Calculated properties

| compound | symmetry | theory | result |
|---|---|---|---|
| MoAg3 | Pmmm | PBEsol+DMFT | calculated band-gap energy 0.00 eV |
| La2AgSi | Fm-3m, cubic | optB88-vdW | mean density of states in a window of roughly ±0.2 eV centred on EF 0.980 states/eV per atom; average band velocity magnitude at EF 2.481 10⁵ m/s |